Formula	Space group	Method	Remark	Result	experiment
TlAuHfSe₃	Cmcm	DFT-HSE06	-	calculated smallest direct gap 1.00 eV	-
Cs₂CaSn₄	Cmcm	DFT-PBE	-	calculated smallest direct gap 1.02 eV	-
CuBr	R3m	DFT-HSE06	-	calculated smallest direct gap 2.35 eV	CuBr (zinc blende, F-43m): band gap 3.05 eV (298 K)
NaBe₂(BO₃)F₂	R32	DFT-HSE06	-	calculated smallest direct gap 7.94 eV	-
SrMg₂As₂	I4/mmm	DFT-PBE	-	calculated smallest direct gap 1.13 eV	-
CuCdBS₃	Cc	HSEsol	-	calculated smallest direct gap 2.72 eV; mass per unit volume 4.69 g/cm3	-
Na2MgFeF6	C2/m	DFT-HSE06	-	calculated smallest direct gap 3.98 eV	-
BaErCuSe₃	Cmcm	HSEsol	4f levels left out	calculated smallest direct gap 1.96 eV	-
PdBr₂	Pnnm	DFT-r2SCAN	-	calculated smallest direct gap 1.15 eV	-
Ag₃NbSe₄	P4̄3m	DFT-HSE06	-	calculated smallest direct gap 2.57 eV	-
LiGeTaO₅	C2/c	DFT-PBE	-	calculated smallest direct gap 3.80 eV	-
Ba₂P₂TeS₅	P1̄	DFT-HSE06	-	calculated smallest direct gap 2.82 eV	-
Cs₂CuBi	Cmcm	r2SCAN+rVV10	-	calculated smallest direct gap 1.21 eV	-
NaBiCo₂O₆	R3	DFT-HSE06	-	calculated smallest direct gap 1.06 eV	-
Rb₂CaPbO₄	C2/m	DFT-r2SCAN	-	calculated smallest direct gap 1.98 eV	-
NaP	C2221	DFT-HSE06	-	calculated smallest direct gap 1.72 eV	-